First-principles data

## Nb₃Ti in #225, neutral vacancy on the Nb sublattice (next to 8 Nb), 32-atom cell
r2SCAN+SOC results
density of states N(E) averaged over approximately EF ± 0.4 eV: 1.295 states/eV per atom